Calculated properties

When the reaction O-H* + Ru(tmm)(CO)3 → O-Ru(CO)3(tmm·H)* (Ru(tmm)(CO)3 = tricarbonyl(trimethylenemethane)ruthenium) at a full inhibitor layer of aniline (bound by aniline + OH* → C6H6N* + H2O; 2.3 per nm²), less one molecule per cell, on hydroxylated monoclinic ZrO2(-111) with 4.5 bridging OH nm⁻² (surface cell area 1.33 nm², p = 10 Pa) is calculated with transition-state theory on rev-vdW-DF2//r²SCAN+rVV10 (remark: not checked against measurements; other bonds change too; with estimated vibrations), the log10 of the first-order rate constant for reaction of the adsorbed species, in s⁻¹, at 250 °C is 1.3.
We ran ωB97M-V/SMD//B3LYP-D4 on transition state 2 of the Si(OH)3-OSiH3 + HF2⁻ reaction in aqueous solution (Si–O scission, cluster model of SiO2) (2 further explicit waters, etchant at 1 mol/L, associative path; at this point: H transfer) and found that its Si-O Wiberg bond order (bond to the leaving group) is 0.39, its charge of the central Si in Knizia's intrinsic atomic orbital scheme is 1.91 e and its q_IAO(leaving O) is -0.92 e.
When a Si dangling bond (backed by two Si and one O) near the interface of Hf0.5Zr0.5O2/SiO2 on Si(001) (0.6 Å into the Si from interface 1, the upper (001) face of Si against SiO2) is calculated with HISS (remark: one site in one model; the same calculation in HSE06 failed its lab check), the effective correlation energy U for defect charge q = 0 is 1.18 eV.
When the splitting of a free TaH2 molecule into neutral TaH and H fragments is calculated with CCSD(T)//ωB97X-D3(BJ) (remark: not checked against measurements; a ground state's spin is unsure), the energy required to break the bond at T = 0 K is 2.69 eV.
When cleavage along the (01-12) plane of ruthenium metal (P63/mmc, #194) (cut across the 0.53 Å interlayer gap) is calculated with r²SCAN+rVV10 on r²SCAN geometries (remark: not checked against measurements), the relaxed work of separation W_sep in the 1×1 surface cell (both surfaces combined) is 7.52 J/m^2, the unrelaxed work of separation (both surfaces combined) is 7.89 J/m^2 and the σ_max of the rigid traction–separation curve (estimated at the r²SCAN peak position) is 45.4 GPa.
When CH3N(CH2)CH3 adsorbed on Rh(111) is calculated with rev-vdW-DF2, the shortest C–Rh bond length between adsorbate and surface is 2.08 Å, the shortest N–Rh bond length between adsorbate and surface is 2.16 Å and the d_C–N of the adsorbed species is 1.48 Å.
We ran HSE06 (relaxed in HSE06) on interstitial O in a non-crystalline In-Ga-Zn mixed oxide (In:Ga:Zn = 4:1:1 by moles of metal) (at a site where it rests at charge 0 as a peroxide ion, with O bonded to In at 2.32 Å, In at 2.35 Å, Zn at 2.49 Å, and O bonded to In at 2.24 Å, In at 2.27 Å, In at 2.62 Å) (remark: a learned potential made the glass; not checked against measurements, and a related check on crystals missed; one site in one model; includes a lasting rearrangement of the glass) and found that its U_eff is -0.94 eV.
We ran r²SCAN+rVV10 on the reaction O-H* + Hf(NEtMe)4 → O-Hf(NEtMe)3* + HNEtMe (Hf(NEtMe)4 = tetrakis(ethylmethylamido)hafnium) at a full inhibitor layer of acetylacetone (enol) (bound by Hacac + OH* → C5H7O2* + H2O; 3.3 per nm²), less one molecule per cell, on amorphous HfO2 with 6.7 OH per nm² (1.19 nm² cell) (remark: one patch of a glass that a learned potential made) and found that its partial charge of the reacting O atom at the transition state from Bader analysis is -1.36 e, its partial charge of the reacting H atom at the transition state from Bader analysis is 0.44 e, its partial charge of the reacting Hf atom at the transition state from Bader analysis is 2.54 e and its partial charge of the reacting N atom at the transition state from Bader analysis is -1.16 e.
When interstitial O in a non-crystalline In-Ga-Zn mixed oxide (In:Ga:Zn = 3:1:1 by moles of metal) (where, in charge state 0, a peroxide bond joins an O lying 2.08 Å from Ga and 2.11 Å from In to an O lying 2.18, 2.24 and 2.43 Å from three In atoms) is calculated with HSE06 (relaxed in HSE06) (remark: a learned potential made the glass; not checked against measurements, and a related check on crystals missed; one site in one model), the trap level E_t − E_v (0/2−) is 1.43 eV.
When the gas-phase dissociative electron attachment e⁻ + BMeBr2 → BBr2⁻ + CH3 is calculated with r²SCAN-D4//ωB97X-D3(BJ) (remark: not checked against measurements), the thermodynamic threshold (T = 0 K) is 2.73 eV.
We ran ωB97M-V/SMD//B3LYP-D4 on the first transition state in the aqueous cleavage of the Si-H bond of Si(GeH3)2F-H (a cluster model of SiGe) by HF (3 further explicit waters, etchant at 1 mol/L, associative path; at this point: Si-F forms and H transfer) and found that its Si-H Wiberg bond order (bond to the leaving group) is 0.92, its charge of the central Si in Knizia's intrinsic atomic orbital scheme is 0.82 e, its q_IAO(leaving H) is -0.15 e and its forming-bond Si–F Wiberg index is 0.14.
When the reaction AlMe3 → AlMe2* + Me* (AlMe3 = trimethylaluminium) on Cu2O(100) with 5.6 bridging OH per nm² (a model of copper's native oxide) (1.43 nm² cell, gas at 10 Pa) is calculated with transition-state theory on rev-vdW-DF2//r²SCAN+rVV10 (remark: this method missed its lab check on sticking probabilities; the product can fall back, so it assumes a further step that takes 1 s; the saddle covers only part of the step; with estimated vibrations), the log10 of the net rate per site in s⁻¹ at 150 °C, ignoring competing reactions is -6.4, the log10 of the net rate per site in s⁻¹ at 250 °C, ignoring competing reactions is -7.9, the log10 of the net rate per site in s⁻¹ at 350 °C, ignoring competing reactions is -8.8 and the log10 of the net rate per site in s⁻¹ at 450 °C, ignoring competing reactions is -9.6.
When an isolated pair of neutral V and Cr atoms (lowest electronic state found, relative to the separate atoms) is calculated with scalar-relativistic CCSD(T) (remark: not checked against measurements), the interatomic potential energy U(r) at r = 0.25 Å is 6381.2 eV, the interatomic potential energy U(r) at r = 0.3 Å is 4087.8 eV, the interatomic potential energy U(r) at r = 0.35 Å is 2734.4 eV, the interatomic potential energy U(r) at r = 0.4 Å is 1911.4 eV, the interatomic potential energy U(r) at r = 0.45 Å is 1390.5 eV and the interatomic potential energy U(r) at r = 0.5 Å is 1030.9 eV.
When the reaction Hf* + 4 F* + 2 Sn(acac)2(g) → HfF2(acac)2(g) + 2 SnF(acac)(g) at the added Hf atom (originally bonded to 6 F) on HfF4(100) with one added HfF4 unit (1.52 nm² cell) is calculated with ωB97M-V//r²SCAN+rVV10 (remark: r2SCAN+rVV10 missed its lab check on which materials etch), the net reaction energy per atom removed is 1.11 eV.
When RP Ba3Ti2O7 ((001) film at +2% biaxial strain, space group Fmm2, the ideal Ruddlesden-Popper cell's axes a ≤ b) is calculated with DFT-LDA (remark: the same calculation in r2SCAN+rVV10 missed its lab check; the cell is polar, so this may be a frozen ferroelectric's response; r2SCAN+rVV10 missed a lab check of how strain shifts anatase's soft mode), the soft-mode frequency along the a axis is 148 cm-1, the frequency of the b-polarised soft phonon is 148 cm-1, the soft-mode frequency ω_s in the c direction is 184 cm-1, the proportion of the ionic dielectric response along a arising from the soft phonon is 0.36, the soft-mode fraction of the ionic dielectric constant along b is 0.36 and the c-axis soft-mode contribution normalized to the c-axis ionic dielectric constant is 0.34.
We ran CCSD(T)//ωB97X-D3(BJ) on the gas-phase dissociative electron attachment e⁻ + GeH(OMe)2 → Ge(OMe)2 + H⁻ (remark: not checked against measurements) and found that its thermodynamic threshold (T = 0 K) is 0.34 eV.